DFT results

At the r2SCAN meta-GGA level, the (110) surface of Ti2NbCN2 (I4/mmm) (8.6 Å film) shows a DOS near EF (about ±0.2 eV) of 0.426 states/eV per atom.

According to DFT (PBEsol), Al2PtSrSi (100) (I4mm, #107) (10.5 Å film) (remark: doubtful) has a DOS near EF (about ±0.2 eV) of 0.397 states/eV per atom.

At the HSE06 hybrid DFT level, the (100) surface of Sc4SiSe3 (I4/mmm) (8.1 Å film) (remark: doubtful) shows a DOS near EF (about ±0.2 eV) of 0.306 states/eV per atom.

At the HSE06 hybrid DFT level, Pd3Mn2 (I4/mmm, #139) (remark: not the ground state) shows a DOS near EF (about ±0.2 eV) of 0.268 states/eV per atom, a spin polarization near EF of -16.60 % and a max. atomic spin moment ms of 4.412 μ_B. In the lab, Mn0.80Pd1.20 (alloy, CuAuI type, P4/mmm) shows an ordered moment of 4.2 μB (for Mn, 298 K, neutron diffraction).

At the WC level, orthorhombic RuB2 (100) (8.6 Å film) shows a DOS near EF (about ±0.2 eV) of 0.294 states/eV per atom.

According to r²SCAN+D3(BJ)-ATM, Al2MoZr3N2 (11-20) (P3m1, #156) (4.8 Å film) has a DOS near EF (about ±0.2 eV) of 0.526 states/eV per atom.

According to DFT (PBEsol), the (100) surface of Sc3SiN (P4/mbm) (12.1 Å film) has a DOS near EF (about ±0.2 eV) of 0.924 states/eV per atom.

According to HSE06 hybrid DFT, the (001) surface of NiAu (P4/nmm) (20.8 Å film) has a DOS near EF (about ±0.2 eV) of 0.211 states/eV per atom, a spin polarization near EF of -0.78 % and a max. atomic spin moment ms of 0.849 μ_B.

According to GAM, a (101) film of V6Ga2C (about 9 Å thick (on the ordered crystal's own axes)) (remark: doubtful: the average over energy may be far from the value at the Fermi level itself, and can even change the other way) has a DOS near EF (about ±0.2 eV) of 0.849 states/eV per atom.

At the r²SCAN+SOC level, Ag8Ge (100) (I4/mmm, #139) (8.6 Å film) shows a DOS near EF (about ±0.2 eV) of 0.274 states/eV per atom.

According to mTASK, a (110) film of Ba3Ag5 (about 9 Å thick, with La for the outermost Ba) has a DOS near EF (about ±0.2 eV) of 0.487 states/eV per atom.

At the HSE06 hybrid DFT level, AlZn2AgSc4 (10-10) (R-3m, #166) (6.8 Å film) shows a DOS near EF (about ±0.2 eV) of 0.632 states/eV per atom.

At the r2SCAN meta-GGA level, Al2PdTi3 (100) (Cmmm, #65) (7.6 Å film) shows a DOS near EF (about ±0.2 eV) of 1.171 states/eV per atom.

At the vdW-DF2 level, In4CuY5 (110) (P4/mmm, #123) (7.4 Å film) shows a DOS near EF (about ±0.2 eV) of 0.929 states/eV per atom.

At the DFT (PBEsol) level, a slab model of the (100) surface of AlGaZn2La (about 10 Å thick ({100} on the underlying tetragonal axes), with Sn for the outermost Al) shows a DOS near EF (about ±0.2 eV) of 0.488 states/eV per atom.

According to HSE06 hybrid DFT, the (100) surface of BaCuSi (P4/nmm) (6.2 Å film) has a DOS near EF (about ±0.2 eV) of 0.444 states/eV per atom.

According to TASK, Ru2NbZr (110) (Fm-3m, #225) (6.7 Å film) (remark: doubtful) has a DOS near EF (about ±0.2 eV) of 0.628 states/eV per atom.

According to DFT (PBEsol), a (001) film of Au4Cu2Zn3 (about 12 Å thick (on the ordered crystal's own axes), with Cd for the outermost Au) has a DOS near EF (about ±0.2 eV) of 0.315 states/eV per atom.

At the DFT (PBEsol) level, a slab model of the (110) surface of SnAu (about 15 Å thick, with Ni for the outermost Au) shows a DOS near EF (about ±0.2 eV) of 0.530 states/eV per atom.

At the r²SCAN+SOC level, the (110) surface of HfTi3C2N2 (P4mm) (8.7 Å film) shows a DOS near EF (about ±0.2 eV) of 0.219 states/eV per atom.

At the DFT (PBEsol) level, Sn2In3RhLa3 (10-10) (P-62m, #189) (13.3 Å film) shows a DOS near EF (about ±0.2 eV) of 0.602 states/eV per atom.

At the DFT (PBEsol) level, Zn2AgLa (110) (Fm-3m, #225) (12.1 Å film) shows a DOS near EF (about ±0.2 eV) of 0.642 states/eV per atom.

According to r2SCAN meta-GGA, the (100) surface of VMoRu (P4/nmm) (4.5 Å film) (remark: doubtful) has a DOS near EF (about ±0.2 eV) of 0.960 states/eV per atom, a spin polarization near EF of 20.32 % and a max. atomic spin moment ms of 1.753 μ_B.

According to vdW-DF-C09, RhNb2 (101) (I4/mcm, #140) (10.0 Å film) has a DOS near EF (about ±0.2 eV) of 1.185 states/eV per atom.

At the DFT (PBEsol) level, PtSc6Se5 (010) (C2/m, #12) (17.2 Å film) shows a DOS near EF (about ±0.2 eV) of 0.446 states/eV per atom.

According to DFT-LDA, AlInMg (100) (P4/nmm, #129) (10.8 Å film) has a DOS near EF (about ±0.2 eV) of 0.530 states/eV per atom.

According to HSE06 hybrid DFT, SnPd5 (100) (C2/m, #12) (8.3 Å film) has a DOS near EF (about ±0.2 eV) of 0.476 states/eV per atom.

At the HSE06 hybrid DFT level, In2AgSc3 (10-10) (P-3m1, #164) (12.8 Å film) shows a DOS near EF (about ±0.2 eV) of 0.496 states/eV per atom.

According to r²SCAN+SOC, PtScY (10-10) (P-62m, #189) (12.2 Å film) has a DOS near EF (about ±0.2 eV) of 1.044 states/eV per atom.

According to DFT (PBEsol), BiAu2Pd2 (100) (P4/mbm, #127) (7.2 Å film) has a DOS near EF (about ±0.2 eV) of 0.409 states/eV per atom.

At the HSE06 hybrid DFT level, GaCoGe (P4/nmm, #129) shows a DOS near EF (about ±0.2 eV) of 0.246 states/eV per atom, a spin polarization near EF of -3.54 % and a max. atomic spin moment ms of 0.963 μ_B.

According to DFT-LDA, ordered Hf0.5Zr1.5N (Amm2, #38) has a DOS near EF (about ±0.2 eV) of 0.504 states/eV per atom.